an AlPt₈(211) slab in I4/mmm, #139 was studied in DFT (r2SCAN), where its surface energy γ equals 1.9 J/m^2.